According to HSE06 on r2SCAN geometries, In on Si's site at the perfect 60° dislocation in Si [Fd-3m] (Burgers vector 1/2⟨110⟩, line along ⟨110⟩, glide plane (111), core structure: glide set, with a 5/7 ring and its core atoms paired along the line, one defect per 15.4 Å of line) (remark: not checked against measurements) has a most stable charge state at the dislocation core with the Fermi level at mid-gap of -1 e, a lowest-formation-energy charge state in the bulk crystal, EF at midgap of -1 e and an ε(0/-1) − E_VBM in the bulk of 0.13 eV.